Computed values

O vacancy with two H inside, in non-crystalline InGaZnO₄ | DD-PBE0 (remark: a learned potential made the glass; not checked against measurements; some of its traps are shallow in r2SCAN, and may ionise in a larger cell) | standard deviation over sites of the transition level (+2/0) 0.23 eV | standard deviation over sites of the transition level (+2/0, after any downhill hop at each charge) 0.27 eV
the gas-phase reaction SiHMe(OEt)2 → SiH(OEt)2 + Me | PBE0-D3(BJ) | Si-C distance to the leaving ligand in the reactant 1.854 Å | total Wiberg-Mayer bond order to the leaving ligand 0.87 | relaxed force constant of the bond that breaks 303 N/m | Bader charge on the leaving ligand in the reactant -0.70 e | electronic dissociation energy to unrelaxed fragments 437 kJ/mol
gas-phase reaction Ge(CH2tBu)Cl3 → GeCl3 + CH2tBu | a collision-limit estimate on ωB97M-V//PBE0-D3(BJ) (remark: not checked against measurements) | log10 of an upper bound on the high-pressure rate constant in s⁻¹ (200 °C) -14.9 | log10 of an upper bound on the high-pressure rate constant in s⁻¹ (300 °C) -8.8 | log10 of an upper bound on the high-pressure rate constant in s⁻¹ (400 °C) -4.4
monoclinic gallium oxide, platinum substituting for gallium, gallium site having 6 oxygen neighbours, mean distance 2.00 Å, excess of spin-up over spin-down worth 0 μB at charge +1 and 1 μB at charge 0 | DFT-r2SCAN (remark: the host also self-traps holes; from an extrapolated curve; such barriers missed their lab check, and real ones can be far lower) | Marcus capture barrier (hole capture at charge 0) 0.33 eV
AlCl₃ adsorbate on a clean TiO₂(101) substrate (anatase phase), not dissociated, surface concentration 0.86E14 cm-2 | r2SCAN+rVV10 (remark: not checked against measurements; counts from the monomer, though the vapour can be largely dimers) | adsorption energy (negative if bound) -2.72 eV
clean Ru(0001) surface, reaction Ru(EtCp)(dmpd) → C14H19Ru* + H* (by C-H scission; Ru(EtCp)(dmpd) = (2,4-dimethylpentadienyl)(ethylcyclopentadienyl)ruthenium) at a full inhibitor layer of pyridine (bound by pyridine → pyridine*; 2.5 per nm²), less one molecule per cell,, 1.57 nm² surface unit cell, gas-phase pressure of 10 Pa | transition-state theory on rev-vdW-DF2//r2SCAN+rVV10 (remark: not checked against measurements; an unconfirmed saddle; assumes that the H is carried off; with estimated vibrations) | log10 of the net rate per site in s⁻¹, ignoring competing reactions (150 °C) 4.2 | log10 of the net rate per site in s⁻¹, ignoring competing reactions (250 °C) 4.1 | log10 of the net rate per site in s⁻¹, ignoring competing reactions (350 °C) 4.1
gaseous SiCl2I2, 10 Pa in 100 Pa of N2 | unimolecular rate theory on r2SCAN-D4//PBE0-D3(BJ) (remark: the same calculation in ωB97M-V missed its lab check on main-group rates) | log10 of an upper bound on the total one-step unimolecular decomposition rate in s⁻¹ (100 °C) -21.7 | log10 of an upper bound on the total one-step unimolecular decomposition rate in s⁻¹ (200 °C) -14.2 | log10 of an upper bound on the total one-step unimolecular decomposition rate in s⁻¹ (300 °C) -9.4 | log10 of an upper bound on the total one-step unimolecular decomposition rate in s⁻¹ (400 °C) -6.2 | temperature at which an upper bound on the total one-step unimolecular decomposition rate reaches 0.01 s⁻¹ 605 °C
wurtzite AlN alloyed with In at 33.3% of the cation sites, cell and ions relaxed to zero stress, one Al₃₂In₁₆N₄₈ SQS cell, single ferroelectric domain | DFT-r2SCAN (remark: not checked against measurements) | elastic constant C11 326 GPa | elastic constant C12 127 GPa | elastic constant C13 102 GPa | elastic constant C33 331 GPa | elastic constant C44 90 GPa
CH₃OH on the mixed cobalt/silicon-terminated CoSi (100) surface | detailed balance with unit sticking on r2SCAN+rVV10//rev-vdW-DF2 (remark: the same calculation in rev-vdW-DF2 missed its lab check on binding energies; the slab's lower magnetic state isn't used) | log10 of the desorption rate constant in s⁻¹ (200 °C) 6.4 | log10 of the desorption rate constant in s⁻¹ (300 °C) 8.1 | log10 of the desorption rate constant in s⁻¹ (400 °C) 9.2
product complex for the gas-phase ligand-exchange reaction InCl₃ + Al(CH₃)₃ → In(CH₃)Cl₂ + Al(CH₃)₂Cl, multiplicity = 1 | PBE0-D3(BJ)//ωB97X-D3(BJ) (remark: not checked against measurements) | enthalpy at 298 K relative to the separated reactants -197.4 kJ/mol
the gas-phase reaction Co(iPr-dad)2 → Co(iPr-dad) + iPr-dad, iPr-dad: 1,4-diisopropyl-1,4-diazabutadiene | r2SCAN+rVV10//PBE0-D3(BJ) (remark: not checked against measurements; a ground state's spin is unsure) | reaction enthalpy at 298 K 339.3 kJ/mol
reaction H2* → 2 H* on Si-terminated tetragonal MoSi2(112) precovered with 16.9 F per nm², slab area 1.24 × 10⁻¹⁴ cm² per cell | RPBE//rev-vdW-DF2 (remark: not checked against measurements; the surface itself rearranges; may include a further rebuilding of the surface) | reaction energy (each species adsorbed separately) 0.07 eV
clean Si(001)-(2×1) modelled with a four-dimer supercell, reaction SiH2Cl2(g) → SiHCl2* + H* (dissociative adsorption) at the two atoms of one dimer (bare Si and bare Si), slab model with a 1.18 nm² lateral cell | r2SCAN+rVV10 (remark: this method missed its lab check on barriers; a barrierless path may exist) | activation barrier (from the adsorbed state) 0.34 eV | transition-state energy (relative to the separated reactants) -0.12 eV | reverse barrier 2.36 eV | overall barrier (largest rise from any state to a later one) 0.34 eV
formation of CHOH* and O* from HCOOH* on the Mo(110) slab with Cp preadsorbed at a surface density of 2.3 nm⁻², slab area 1.75 × 10⁻¹⁴ cm² per cell | harmonic transition-state theory on r2SCAN+rVV10//rev-vdW-DF2 (remark: the same calculation in rev-vdW-DF2 missed its lab check on clean surfaces' barriers; the barrier may be too high, as the path starts above the reactants' lowest state; any barrier to entering the layer is left out) | log10 of the reaction probability per collision from the gas (300 °C, if the layer doesn't block it) 0.0
gaseous SiH2BrI, name: bromoiodosilane | ωB97M-V//ωB97X-D3(BJ) | change in the cation's energy on relaxing from the neutral's geometry -0.40 eV
V_O + NH complex near the a-Al₂O₃/a-InGaZnO₄ interface, in the amorphous InGaZnO₄, 2.4 Å away from interface 1 | HISS (remark: one site in one model; not checked against measurements) | binding energy (positive if bound) relative to a free NH radical (charge +1 before and after) 3.77 eV | binding energy (positive if bound) relative to a free NH radical (charge 0 before and after) 5.17 eV | binding energy (positive if bound) relative to a free NH radical (Fermi level at the CBM of amorphous InGaZnO4) 5.17 eV
bare TiC(100), reaction MoO2Cl2 → MoOCl2* + O*, 1.21 nm² cell, gas at 10 Pa | transition-state theory on rev-vdW-DF2//r2SCAN+rVV10 (remark: this method missed its lab check on sticking probabilities; a higher saddle may lie on the way; a structure isn't fully relaxed; the product can fall back, so it assumes a further step that takes 1 s; with estimated vibrations) | log10 of the net rate per site in s⁻¹, ignoring competing reactions (150 °C) -12.7 | log10 of the net rate per site in s⁻¹, ignoring competing reactions (250 °C) -10.0 | log10 of the net rate per site in s⁻¹, ignoring competing reactions (350 °C) -8.1 | log10 of the net rate per site in s⁻¹, ignoring competing reactions (450 °C) -6.8
CH₃CHOH/Co(0001) | rev-vdW-DF2 (remark: this method missed its lab check) | formation energy (against CH4(g), H2O(g) and H2(g)) 1.67 eV
NiCl₂ (bulk) (space group R-3m), etch reaction NiCl2(s) + 2 CH4(g) → Ni(CH3)2(g) + 2 HCl(g) | rev-vdW-DF2//r2SCAN+rVV10 (remark: only r2SCAN+rVV10 has a lab check's verdict; another spin state is close in energy) | overall reaction energy per atom removed 4.94 eV
SiF₂-Si + OH⁻ reaction in water (Si–Si cleavage, (100)-like edge of the H-capped Si10 cage), with 3 extra explicit water molecules and 1 M etchant, via an associative route | ωB97M-V/C-PCM//B3LYP-D4 (remark: this method missed its lab check; the change with temperature is unreliable; rough, as its top isn't a saddle) | log10 of the Eyring rate per bond in s⁻¹ (80 °C, 1 mol/L of etchant) 4.8
the gas-phase dissociative ionization e⁻ + Si(O)MeCl → SiOCl⁺ + CH3 + 2 e⁻ | CCSD(T)//ωB97X-D3(BJ) (remark: not checked against measurements) | thermochemical threshold energy at 0 K 12.91 eV
4H-silicon carbide, tin substituting for carbon, 2b site, 4 Si neighbours, mean distance 1.88 Å, μ_i = μ_i(elemental phase) | DFT-HSE06 (remark: not checked against measurements) | formation energy with Fermi level in mid gap 8.22 eV | most stable charge with Fermi level in mid gap 0.00 e | formation energy with Fermi level at valence band top (charge +3) 6.83 eV | formation energy with Fermi level at valence band top (charge +2) 6.90 eV | formation energy with Fermi level at valence band top (charge +1) 7.32 eV | formation energy with Fermi level at valence band top (charge 0) 8.22 eV
IrSi (space group Pnma), C trapped at a vacancy of Ir, C next to 3 Si and 1 Ir | PBEsol on rescaled r2SCAN geometries (remark: not checked against measurements) | binding energy of interstitial C to the vacancy (positive if they attract, without zero-point energy) 0.54 eV | binding energy of interstitial C to the vacancy (positive if they attract, with zero-point energy from r2SCAN) 0.53 eV
3R-type bilayer BN with stacking sequence Ab-Bc, compressed along the stacking direction at 4 GPa, stacking written bottom first, anions in caps | HSE06 on r2SCAN+rVV10 geometries (remark: not checked against measurements) | mean electrostatic potential at the upper layer's atoms minus the lower's 200.1 mV
GaN(0001) with a mixed 3:1 OH:H₂O termination, one group on every top Ga atom, reaction O-H* + SiMe3(NMe2) → O-SiMe3* + HNMe2 (SiMe3(NMe2) = (dimethylamino)trimethylsilane), 1.05 nm² surface unit cell, gas-phase pressure of 10 Pa | transition-state theory on HSE06-D3(BJ)//r2SCAN+rVV10 (remark: r2SCAN+rVV10 missed its lab check on sticking probabilities; the polar slab has an unscreened field; the saddle may be that of another motion; the slab has a lower form; with estimated vibrations) | log10 of the rate constant of the reaction from the adsorbed state in s⁻¹ (250 °C) -5.1
wurtzite AlN alloyed with B at 8.33% of the cation sites, (0001) film with ε_xx = ε_yy = +3% in the film plane, one Al₄₄B₄N₄₈ SQS supercell, all dipoles reversed together via the layered hexagonal structure | DFT-r2SCAN | spontaneous polarization (half the charge switched along c) 125.2 μC/cm²
amorphous Al2O3 with 7.2 OH per nm², F atom (bonded to Ti; one of 3 alike) of intact adsorbed TiF4, coverage 0.90 per nm² | PBEsol ΔSCF on r2SCAN+rVV10 geometries (remark: not checked against measurements; one small patch, and a learned potential made the glass; the surface is metastable, as it has a lower form; partly dissociated, with a bond stretched by over 18%; a bond of the surface opens) | core-level F 1s binding-energy shift (relative to F bonded to Ti in gaseous TiF4) -3.63 eV
SiMe3(NHSiMe3) adsorbed on bare Cu(111), coverage 0.67 per nm², intact | r2SCAN+rVV10 | net Bader charge on the adsorbate -0.05 e | work function change on adsorption -0.39 eV
single Cu atom on freestanding 1T-ZrS₂ monolayer with two S vacancies at nearest sites on opposite faces | rev-vdW-DF2 on r2SCAN+rVV10 geometries (remark: not checked against measurements; the empty opening is metastable) | barrier to pass through the sheet from where it lands 0.84 eV
BaIn2 (space group Imma), r2SCAN structure, axes a < b < c | DFT-HSE06 | mean Fermi velocity 6.41 ×10⁵ m/s
gaseous InMeF(dmp), name: (3-dimethylaminopropyl)fluoro(methyl)indium | ωB97M-V without VV10//ωB97X-D3(BJ) (remark: not checked against measurements) | mean static electronic polarizability 17.3 Å³
gaseous Zr(OH)3, name: trihydroxozirconium | ωB97M-V//ωB97X-D3(BJ) (remark: not checked against measurements) | vertical ionization energy 6.50 eV | adiabatic ionization energy 6.32 eV | vertical electron affinity 0.09 eV | adiabatic electron affinity 0.22 eV | anion vertical detachment energy 0.74 eV